First-principles data

SevenNet-l3i5 (machine-learned potential) run on Mg3CuS4 (P-6m2, no. 187) finished: lowest Γ-point phonon frequency excluding acoustic modes (imaginary reported as negative) = 48.88 cm^-1
MACE-MPA-0 (machine-learned potential) run on ordered Sn0.1Ge0.9 (Imm2, no. 44), (100)-plane biaxial strain: -1% finished: strain energy Es = 2.104 meV atom⁻¹, avg. in-plane stress (+ = tension) = -1.397 GPa
LDA run on As (P63/mmc) finished: E − E(Pm-3m) = 164.4 meV atom⁻¹
GW (G0W0 from PBEsol) run on B2NP (Pmm2, no. 25), P = 1.5 GPa finished: calculated E_gap = 1.91 eV